## HfSb2S5 [R-3m, no. 166]
r²SCAN+rVV10 results
formation enthalpy: -0.81 eV per atom